DFT results

Hf$_2$TaWNi$_2$Si$_6$ in #8 by r²SCAN → atomic volume 15 Å³/atom
TeS$_2$ in #194 by HSE06+D3(BJ) → atomic volume 23 Å³/atom
ordered Sn$_{0.4}$Ge$_{0.6}$Se in #71, +1.5% biaxial strain in the (001) plane by r²SCAN → atomic volume 25 Å³/atom
HfTiRh6In4 in Amm2 by PBEsol → atomic volume 16 Å³/atom